Simulation summary

Crystal & Space group & System & Theory & Remark & Result & observed \\
\hline
changchengite (BiIrS) & - & - & HSE06 hybrid DFT & - & magnetization M 0.00 μB per atom & - \\
SrGa$_{12}$O$_{19}$ & No. 186 & - & r2SCAN meta-GGA & - & calculated energy gap 2.89 eV & - \\
Ag$_{2}$HgGeSe$_{2}$S$_{2}$ & No. 5 & - & HSE06 hybrid DFT & - & calculated energy gap 0.93 eV & - \\
gamma-Nb$_{4}$N$_{3}$ & - & - & r2SCAN meta-GGA & - & Allen-Dynes logarithmic average frequency ω$_{ln}$ calculated with the r2SCAN functional 20.7 meV; defect-free London length λ$_{L}$ with the r2SCAN functional 49 nm; clean-limit coherence length (r2SCAN) 41 nm; Fermi-surface variation of the superconducting energy gap Δ calculated with r2SCAN 120 %; r2SCAN-calculated λ × mean-squared phonon energy 783 meV² & - \\
inverse spinel NiFe2O4 & Imma & - & derived from the RPA on the spins' coupling (on r2SCAN+U's orbitals) & - & absolute total-energy difference between ferromagnetic order and the most favorable alternative spin ordering in the random-phase approximation 204 meV per magnetic atom & - \\
hafnon (HfSiO$_{4}$) & - & (110) surface plane & r2SCAN meta-GGA & - & γ$_{surf}$ 1.51 J/m² & - \\
ZrSnO$_{3}$ & No. 148 & - & a photovoltaic cell's simulation (drift-diffusion, with HSE06's gap and AMSET on r2SCAN's bands) & - & power conversion efficiency under lamp illumination 0 % & - \\
BaMn$_{2}$O$_{4}$ & No. 11 & - & PBEsol+DMFT at 600 K & - & minimum of the magnetic-ion character at the VBM and at the CBM (DMFT, 0 if gapless or if the gap is set by a wide band) 56 % & - \\
AgCdInSe3 & Cm & - & r2SCAN+rVV10 & - & density ρ 5.67 g/cm³; formation energy with respect to competing phases 14 meV atom⁻¹; cohesive energy 3.10 eV atom⁻¹ & - \\
MoRhP & No. 62 & - & r2SCAN, quasi-harmonic to first order & - & average linear CTE at 300 K (r2SCAN) 6.9 ×10⁻⁶ K⁻¹; mean linear CTE (300–1000 K, r2SCAN) 7.4 ×10⁻⁶ K⁻¹; average Grüneisen parameter at 300 K (r2SCAN) 1.88; (∂P/∂T)_V at 300 K (r2SCAN) 5.12 MPa/K & - \\
LiC$_{3}$O$_{3}$N$_{3}$H$_{3}$Cl & No. 160 & - & HSE06 hybrid DFT & - & calculated energy gap 6.41 eV & - \\
Pb$_{4}$SeS$_{3}$ & No. 166 & (01$\bar{1}$8) surface plane & r2SCAN meta-GGA & - & ionisation energy 4.66 eV & - \\
Tl2S3 & Cc & - & r2SCAN+rVV10 & - & rigidity modulus 11 GPa; modulus of elasticity in tension 29 GPa & - \\
Li$_{2}$LaZn$_{2}$Si$_{2}$ & No. 166 & - & r2SCAN meta-GGA & - & average volume per atom 18.0 Å3/atom & - \\
TiGaAl & No. 141 & - & r2SCAN meta-GGA & - & average volume per atom 15.6 Å3/atom & - \\
NaRhPb2 & Cmcm & - & r2SCAN meta-GGA & - & formation energy from the elements -0.18 eV atom⁻¹ & - \\
Cu$_{2}$AlBS$_{4}$ & No. 82 & - & r2SCAN+rVV10 & - & compression modulus 107 GPa & - \\
ZrIrSi & Pnma & - & r2SCAN meta-GGA & - & Allen-Dynes logarithmic average frequency ω$_{ln}$ calculated with the r2SCAN functional 16.8 meV; defect-free London length λ$_{L}$ with the r2SCAN functional 88 nm; clean-limit coherence length (r2SCAN) 53 nm; Fermi-surface variation of the superconducting energy gap Δ calculated with r2SCAN 28 %; r2SCAN-calculated λ × mean-squared phonon energy 330 meV² & - \\
anorpiment (As$_{2}$S$_{3}$) & - & - & r2SCAN+rVV10 & - & density ρ 3.31 g/cm³; formation energy with respect to competing phases 6 meV atom⁻¹; cohesive energy 3.24 eV atom⁻¹ & As2S3 (auripigment (orpiment), P21/c): density 3.49 g/cm³; As2S3 (phase not stated): cohesive energy 3.32 eV per atom (heats of formation) \\
Sc$_{3}$S$_{2}$ & No. 166 & nonmagnetic calculation & r2SCAN meta-GGA & - & average volume per atom 19.6 Å3/atom & - \\
PbMnF6 & Fm-3m & - & the RPA on formation and cohesion (on r2SCAN's orbitals) & from α-Mn & ΔE$_{f}$^RPA -2.41 eV atom⁻¹ & - \\
Cs3Bi & Fm-3m & (100) surface & r2SCAN meta-GGA & - & γ$_{surf}$ 0.23 J/m² & - \\
Ag$_{3}$SbS$_{4}$ & No. 121 & - & HSE06 hybrid DFT & - & average volume per atom 24.6 Å3/atom & - \\
RuSi$_{4}$P$_{4}$ & No. 1 & - & a photovoltaic cell's simulation (drift-diffusion, with HSE06's gap and AMSET on r2SCAN's bands) & - & power conversion efficiency under lamp illumination 4.65 %; fill factor under lamp illumination 80 %; I$_{sc}$ per watt of incident lamp light 53 mA/W; open-circuit photovoltage under lamp light 1.09 V & - \\